[rVV10+U] Li2Al2SSe3 (C2) (remark: without LO-TO splitting): highest phonon wavenumber at q = 0 (without LO–TO splitting) = 396 1/cm
[HSE06] Lu2Sc4TaO12 (P1): calculated energy band gap = 0.00 eV
[LDA] InZnF3 (Pm-3m): lowest zone-center optical phonon frequency (negative if imaginary) = 35.31 1/cm
[PBEsol] Mn4Fe3Ni (Fmm2): crystallographic density D_x = 9.171 g/cm^3, average distance from each atom to its closest neighbor = 2.389 angstrom, lattice constant a = 4.884 angstrom, lattice parameter b = 7.770 angstrom, c lattice constant = 8.512 angstrom, average nearest-neighbor distance around Fe (CN = 12) = 2.421 angstrom
[vdW-DF-C09] Rb6Au4BrCl (I4/mmm): direction-averaged hole mass m_h (harmonic mean) = 0.255 m_0
[r2SCAN] In6Sb3Te2Se (C2/m): lattice constant a = 13.51 angstrom, lattice parameter b = 6.116 angstrom, c lattice constant = 8.601 angstrom, crystallographic density D_x = 6.818 g/cm^3, average distance from each atom to its closest neighbor = 2.977 angstrom, conventional unit cell angle β = 107.9 degrees
[WC] A15 Nb3Os (Pm-3n): density of electronic states g(E) within roughly 0.2 eV on either side of the Fermi level = 0.664 states/eV per atom
[PBEsol] VCrIr3Fe3 (P-6m2) (remark: doubtful): second-order elastic constant C33 = 496.7 GPa, second-order elastic constant C44 = 160.1 GPa, ν (Hill average) = 0.231, longitudinal sound speed in the polycrystalline material = 5.910 km/s, polycrystalline transverse sound velocity = 3.495 km/s, Debye characteristic temperature from elastic data = 501.1 K
[HISS] Sc6Bi2SbS3 (C2/m), uniaxially strained by -1.6% along [010]: volume per atom = 21.3 A^3/atom
[r2SCAN] Sn4SSeTe2 (R3m), (11-20) plane strained biaxially by +1.2%: lattice strain perpendicular to the (11-20) planes = -0.688 %
[rev-vdW-DF2] Li2ZnGeS4 (I-42m) (remark: doubtful): direction-averaged hole mass m_h (harmonic mean) = 1.432 m_0
[PBEsol+SOC] alpha-AuO2F6, under 1 GPa: magnetic moment = 0.11 μB/atom
[PET-MAD-S 1.6 (machine-learned potential)] Ag2Tl2S3Se (C2): heat of formation = -0.26 eV atom⁻¹
[HSE06] K2AlInO4 (P2/m): calculated min. direct gap = 4.645 eV
[PET-OMAD-S+D3(BJ) (machine-learned potential)] Na3AlAs2 (Ibam) (remark: doubtful: it relaxed to a cell whose proportions differ from the given one's by over 8%): volume per atom = 21.7 A^3/atom
[PET-OMAD-S (machine-learned potential)] Nb2V2C3 (R3m): lowest zone-center optical phonon frequency (negative if imaginary) = 72.33 1/cm
[r2SCAN] Zr2N (Pnnm): density of electronic states g(E) within roughly 0.4 eV on either side of the Fermi level = 0.463 states/eV per atom
[r2SCAN+D3(BJ)-ATM+SOC] HfZrCN (Pmm2): density of electronic states g(E) within roughly 0.2 eV on either side of the Fermi level = 0.395 states/eV per atom
[r2SCAN+SOC] Au3Ga2B (Pmm2) (remark: doubtful: it includes the strain energy of another functional's geometry): heat of formation = 0.23 eV atom⁻¹
[HSE06] AgHgBiF6 (P3): calculated min. direct gap = 3.769 eV
[PBEsol] Ba2Al3GaSe8 (Pm): direction-averaged hole mass m_h (harmonic mean) = 0.816 m_0, Hill shear modulus = 17.29 GPa, Young's modulus E in the Hill approximation = 43.66 GPa, highest zone-center phonon frequency of the computed cell = 419.6 1/cm, alloy formation enthalpy from the Cccm parent compounds BaGa2Se4 and BaAl2Se4 = 0.516 meV/atom, ν (Hill average) = 0.262
[r2SCAN] HfNb2Mo5 (I4/mmm): volume per atom = 16.7 A^3/atom
[optB86b-vdW] BaAu2As2 (P2_1/m) (remark: doubtful: it includes the strain energy of another functional's geometry): heat of formation = -0.58 eV atom⁻¹
[r2SCAN] HfTi2Re (Immm): density of electronic states g(E) within roughly 0.2 eV on either side of the Fermi level = 0.870 states/eV per atom, average v_F = 2.914 10⁵ m/s
[PBEsol] HfScCu (P4/nmm): intrinsic resistivity at 300 K = 56.5 uOhm cm
[PBEsol] Cs2NaAsBr2Cl4 (I4/mmm): ε(0) = 11.7
[HSE06] Lu2ZnC (P6_3/mmc) (remark: doubtful: it relaxed to a cell whose proportions differ from the given one's by over 8%): calculated energy band gap = 0.00 eV
[HSE06] La2AuAl7 (P-4m2): calculated energy band gap = 0.00 eV
[HSE06] Sc2SbSe (R-3m) (remark: without LO-TO splitting): highest phonon wavenumber at q = 0 (without LO–TO splitting) = 238 1/cm
[LDA+SOC] ZrAgGa (P-6m2), at the lattice parameters of ZrAgAl: density of electronic states g(E) within roughly 0.2 eV on either side of the Fermi level = 0.705 states/eV per atom, average v_F = 3.669 10⁵ m/s
[PBEsol] B7NP6 (I-4m2) (remark: without LO-TO splitting): highest phonon wavenumber at q = 0 (without LO–TO splitting) = 860 1/cm
[r2SCAN] AuCuInGaTe2Se2 (P1): volume per atom = 27.4 A^3/atom